Simulation summary

Calculations on tetragonal BaAg2As2 (#139) (relaxed using the r2SCAN functional) with r²SCAN + Boltzmann transport with a constant relaxation time (remark: this method missed its lab check on Hall coefficients for a constant mean free path; the mean Hall coefficient's sign depends on the scattering that is assumed) yield an ordinary low-field Hall coefficient RH for B ∥ a at 295 K (negative for electrons) of 13.1 ×10⁻¹⁰ m³/C, a low-field ordinary Hall coefficient RH at 295 K for B ∥ c of 1.52 ×10⁻¹⁰ m³/C and an ordinary RH at 295 K (low-field limit, directional average, negative if electron-like) of 9.27 ×10⁻¹⁰ m³/C.
Calculations on the gas-phase reaction Pt(C5Me5)Me3 → PtMe3 + C5Me5 with PBE0-D3(BJ) (remark: not checked against measurements) yield a bond dissociation energy at 298 K (as an enthalpy) of 297.5 kJ/mol and a ΔS_rxn at 298 K and 1 bar of 228 J/(mol K).
With r²SCAN on HSE06 geometries, we obtain for a P-for-N substitution (PN) in β-Si3N4 (#176) (charge -1, spin 1/2, on the N site with 3 Si at a mean 1.74 Å, about C1 symmetry, nucleus: N with 3 Si at 1.70 to 1.76 Å, 1.76 Å from the atom with the most spin) (remark: this charge is never the stable one; in a test radical the isotropic part was over 25% off the all-electron value) a ¹⁴N Fermi contact hyperfine constant of 49.5 MHz and a nitrogen-14 anisotropic hyperfine parameter (A∥ − a)/2 of 1.61 MHz.
With dielectric-dependent range-separated hybrid r²SCAN, we obtain for adjacent Se vacancies in the same plane of free-standing monolayer 1T-ZrSe2 (remark: a shallow level, mostly set by the cell's size; depends on the cell's size; an unsure charge correction; such values missed their lab check) a (+/2+) CTL above the VBM of 1.07 eV, a (+/2+) CTL below the CBM of 0.75 eV and a defect level ε(+2/+1) with respect to the vacuum level of -5.43 eV.
Calculations on gas-phase Fe(CO)2(OH2)⁺ production via e⁻ + Fe(CO)3(OH2) → Fe(CO)2(OH2)⁺ + CO + 2e⁻ with r²SCAN-D4//ωB97X-D3(BJ) (remark: not checked against measurements) yield a 0 K thermochemical threshold energy of 8.38 eV.
With ωB97M-V without VV10//ωB97X-D3(BJ), we obtain for gaseous Ni(acac) (name: (acetylacetonato)nickel) a net dipole moment of 0.50 D.
Calculations on SiHCl3(ads) → SiCl3(ads) + H(ads) on Si-terminated NbSi2(10-12) with rev-vdW-DF2 (remark: not checked against measurements) yield a reaction energy E_rxn, non-interacting separate adsorbates of -0.94 eV.
With LAK on r²SCAN geometries, we obtain for an In atom (bonded to 6 O; 3.83 Å from the defect) at an O vacancy (charge 0; the missing O was bonded to 1 In and 2 Ga; nearest metals Ga at 1.7 Å, In at 2.0 Å, Ga at 2.1 Å, Ga at 3.0 Å and Zn at 3.3 Å) in InGaZnO4 (amorphous, quench rate = 270 K/ps) (remark: such values missed their lab check, which had only other elements; a learned potential made the glass) a quadrupole coupling constant C_Q of ¹¹⁵In of -228 MHz.